Simulation summary

crystal, space group, theory, heat of formation [eV per atom]
VCr2C2, "Cmcm, orthorhombic", GGA-PBEsol, -0.28
RhVO4, I41md, r²SCAN, -1.83